HSE06 on r2SCAN geometries run on amorphous InGaZnO4 of low density (5.24 g/cm³), O atom (bonded to 3 In and 1 Ga at 1.93 to 2.33 Å), defect-free, quenched sample 5 (remark: such values missed their lab check; a learned potential made the glass) finished: quadrupole coupling C_Q of ¹⁷O = -2.34 MHz